Simulation summary

PET-OMat-S (machine-learned potential) gives hexagonal close-packed Ir a bulk modulus of 335 GPa. In the lab, Ir (phase not stated) shows a bulk modulus of 355 GPa (298 K, isothermal).
rev-vdW-DF2 predicts that CHfSiTi (R3m) (external pressure of 6 GPa) has a computed band gap of 0.00 eV.
r2SCAN meta-GGA gives ordered YSc₁.₅In₀.₅N₃ (C2/m) a bulk modulus of 189 GPa.
r2SCAN meta-GGA predicts that HfN₆Ti₂V₃ (C2/m) (uniaxial [001] strain of +2%, laterally clamped) has a density of states within about 0.4 eV of the Fermi level of 0.556 states/eV per atom and a uniaxial stress, positive in tension of 9.239 GPa.
DFT-LDA gives AsCdPTi (R3m) a computed band gap of 0.57 eV.
DFT (PBEsol) predicts that Hf2Al3C4 (P63/mmc) (+1.8% shear strain between [0001] and [1-100]) has a density of states within about 0.4 eV of the Fermi level of 0.100 states/eV per atom, an energy relative to the unstrained cell of 2.051 meV/atom and a shear stress of 3.152 GPa.
DFT (PBEsol) gives CoCuNi (Imm2) a density of states within about 0.2 eV of the Fermi level of 1.180 states/eV per atom, a mean Fermi velocity of 2.320 10⁵ m/s, a spin polarisation near the Fermi level of -73.99 % and a largest spin moment on one atom of 1.648 μB.
PBEsol0 predicts that Sc5InN6 (P2/m) (+2% uniaxial strain along [010], other dimensions held) has a computed band gap of 2.17 eV.
DFT (PBEsol) gives a freestanding sheet of SnTe₂ (remark: doubtful) a work function of 5.10 eV.
MACE-MPA-0 (machine-learned potential) predicts that ordered Sn₀.₅Si₀.₅O₂ (C2) (remark: without LO-TO splitting) has a highest zone-center phonon of 1106 cm⁻¹.
DFT (PBEsol) predicts that BaO₆PbZr₂ (Amm2) has a computed smallest direct gap of 3.762 eV.
PBE+D4 gives ordered AlP₀.₅As₀.₅ (R3m) (uniaxial [11̄00] strain of -0.5%) a volume of 21.5 Å³ per atom.